{"compound": "tantalum metal", "space_group": "Im-3m, no. 229", "system": "unsupported 1.16-nm-thick nanosheet with (100) faces, made, 7-monolayer film, J ∥ [001], 300 K", "method": "RPBE on rescaled r²SCAN geometries", "remark": "not checked against measurements", "ballistic conductance per unit width G/W [G₀/nm]": 15.3, "ballistic conductance per unit cross-sectional area [×10¹⁵ S/m²]": 1.01, "ballistic conductance per area normalized to the bulk value": 0.582, "ratio of electrical conductivity to that of the bulk for a common constant relaxation time": 0.466}
{"compound": "antipolar orthorhombic (Pbca) HfO2", "system": "clamped to the polar phase's (111) plane at +1% biaxial strain, in its own lowest orientation", "method": "r²SCAN", "remark": "not checked against measurements", "calculated E_g [eV]": 4.79}
{"compound": "iridium", "space_group": "Fm-3m, no. 225", "system": "O interstitial migration, P_O2 = 1 bar, hypothetical dilute solution with compound formation suppressed", "method": "r²SCAN+rVV10 + harmonic transition-state theory on rescaled r²SCAN geometries and vibrations", "remark": "the same calculation in r2SCAN missed its lab check on diffusivities", "common logarithm of the permeability coefficient in atoms per metre per second at 100 °C": -46.5, "common logarithm of the permeability coefficient in atoms per metre per second at 400 °C": -17.8, "common logarithm of the permeability coefficient in atoms per metre per second at 800 °C": -4.4}
{"compound": "Si(001) 2×1 surface, H-terminated away from the reaction site, with one P atom immediately beneath the site", "system": "reaction SiHCl3(g) → SiHCl2* + Cl* (dissociative adsorption) at the two atoms of one dimer (bare Si and bare Si), slab model with a 2.36 nm² lateral cell", "method": "r²SCAN+rVV10", "ZPE correction to the activation barrier, relative to the adsorbed state [eV]": -0.01, "ZPE(TS) − ZPE(separated reactants) [eV]": 0.00, "ΔE_ZPE of adsorption, prior to reaction [eV]": 0.01, "ZPE contribution to the overall reaction energy, from the separated reactants to the product [eV]": 0.02}
{"compound": "gas-phase dissociative electron attachment e⁻ + TiCl4(PMe3) → TiCl4⁻ + PMe3", "method": "PBE0-D3(BJ)//ωB97X-D3(BJ)", "remark": "not checked against measurements", "thermochemical onset at 0 K [eV]": -1.88}
{"compound": "gas-phase protolysis Pt(MeCp)(CH3)3 + HCOOH → Pt(HCOO)(MeCp)(CH3)2 + CH4", "method": "transition-state theory with Eckart tunneling on PW6B95-D3(BJ)//ωB97X-D3(BJ)", "remark": "the same calculation in ωB97M-V missed its lab check on rates", "log₁₀ of the rate coefficient in cm³ molecule⁻¹ s⁻¹ at 100 °C in the high-pressure limit": -35.6, "log₁₀ of the rate coefficient in cm³ molecule⁻¹ s⁻¹ at 200 °C in the high-pressure limit": -31.3, "log₁₀ of the rate coefficient in cm³ molecule⁻¹ s⁻¹ at 300 °C in the high-pressure limit": -28.5, "log₁₀ of the rate coefficient in cm³ molecule⁻¹ s⁻¹ at 400 °C in the high-pressure limit": -26.5}
{"compound": "an isolated pair of neutral Tc and Lu atoms", "system": "lowest electronic state found, head-on collision, by centre-of-mass energy", "method": "scalar-relativistic PBE0", "remark": "not checked against measurements", "distance of closest approach at 1000 eV [Å]": 0.702, "distance of closest approach at 3000 eV [Å]": 0.520}
{"compound": "amorphous InGaZnO4", "system": "Zn atom (bonded to 5 O; 3.81 Å from the defect) at interstitial H (charge +1; as a hydroxyl; nearest metals Zn at 2.3 Å, Zn at 2.5 Å, In at 2.5 Å, In at 2.6 Å and In at 2.8 Å)", "method": "HSE06 on r²SCAN geometries", "remark": "such values missed their lab check; a learned potential made the glass", "QCC C_Q for Zn-67 [MHz]": -23.2}